Within r2SCAN, Sr2LaVO6 (Cmc21) is found to have an energy of formation of -3.2 eV/atom.

Al$_3$LaC$_3$ (Pm$\bar{3}$n) was studied in r2SCAN, where its energy of formation equals -0.2 eV/atom.